Simulation summary

Si5C (Imm2), (100) surface, 3.5 Å film by DFT-PBEsol => E_vac − E_CBM 4.37 eV
magnesium titanium trioxide (MgTiO₃) (C2/m), (001) facet, 6.4 Å thin film by DFT-PBE => E_vac − E_CBM 3.82 eV